Computed values

DFT (r2SCAN) run on indium on the aluminum site near the interface of a-Al2O3 on a-InGa3Zn2O8, layer: amorphous Al2O3, distance from interface 1: 5.2 Å, bonded atoms: 6 O (remark: one site in one model; shallow levels aren't counted; a stable charge may be missing) finished: preferred charge state for a Fermi level at the valence band top of amorphous InGa3Zn2O8 = 1 e, most stable charge state when E_F lies at the CBM of a-InGa3Zn2O8 = 0.00 e